Computed values

With DFT-PBEsol, we obtain for Co8Sn (I4/mmm) (spin-unpolarized) a lattice constant a of 7.472 Å, a lattice constant c of 3.511 Å, a density of 9.998 g/cm³ and a mean distance to the nearest neighbour of 2.358 Å.
Calculations on Sr2Pd4As3Sb (P-4m2) with r²SCAN+SOC yield a density of states within about 0.2 eV of the Fermi level of 0.490 states/eV per atom.
With DFT-PBEsol, we obtain for Ni2CuSn (P4/mmm) (constrained to the Pd2CuSn lattice) a magnetic moment of 0.00 μB per atom.
Calculations on VReSe2Te2 (P-6m2) with rev-vdW-DF2 yield a density of states within about 0.2 eV of the Fermi level of 0.610 states/eV per atom, a spin polarisation near the Fermi level of -23.96 % and a largest spin moment on one atom of 0.773 μB.
With DFT-r2SCAN, we obtain for Co5Al (P-62m) (under 4 GPa pressure) a magnetic moment of 1.39 μB per atom.
Calculations on Ba2Bi2O5 (Ima2) ((001)-plane biaxial strain: -1.5%) with DFT-r2SCAN yield an energy relative to the unstrained cell of 4.096 meV/atom and a mean in-plane stress, positive in tension of -2.067 GPa.
Calculations on ScZr7 (Immm) with DFT-r2SCAN yield a formation energy of -0.01 eV per atom.
Calculations on ordered PbMgS0.5Se1.5 (P4mm) (under 3 GPa pressure) with M06-HF yield a computed smallest direct gap of 5.968 eV.
With DFT (LDA), we obtain for Hf3Ru (Pm-3n) a density of states within about 0.2 eV of the Fermi level of 1.149 states/eV per atom.
Calculations on Nb2Ni2Zn3 (C2/m) (+2% uniaxial strain parallel to [010]) with MS-PBEl yield a density of states within about 0.2 eV of the Fermi level of 0.624 states/eV per atom.
With DFT (LDA), we obtain for AgAl2S4 (P-42m) a density of states within about 0.2 eV of the Fermi level of 0.535 states/eV per atom, a shear modulus (Hill average) of 16.87 GPa, a Young's modulus (Hill average) of 45.46 GPa, an elastic constant C11 of 68.70 GPa, an elastic constant C12 of 55.38 GPa and an elastic constant C13 of 33.26 GPa.
With DFT-PBEsol, we obtain for AgCr4MnSe8 (F-43m) (-2.4% biaxial strain in the (001) plane, other dimensions held) a magnetic moment of 1.14 μB per atom.
With PET-OMat-S (machine-learned potential), we obtain for BaSrMg5Hg5 (Pmmm) a formation energy of -0.30 eV per atom.
Calculations on ordered LiTaSe1.5S0.5 (P3m1) with WC yield a computed smallest direct gap of 1.317 eV.
With PET-MAD-S 1.6 (machine-learned potential), we obtain for BaNb5O8 (P4/m) a volume of 13.0 Å³ per atom.
With rev-vdW-DF2, we obtain for Mn2CN2O2 (C2/m) a density of states within about 0.4 eV of the Fermi level of 0.446 states/eV per atom and a largest spin moment on one atom of 3.169 μB.